First-principles data

When 1L-LaOBr/1L-GeH is calculated with r²SCAN+rVV10 with HSE06 band edges (remark: this method failed a lab check: barrier for holes), the VBO (GeH − LaOBr) is 2.78 eV.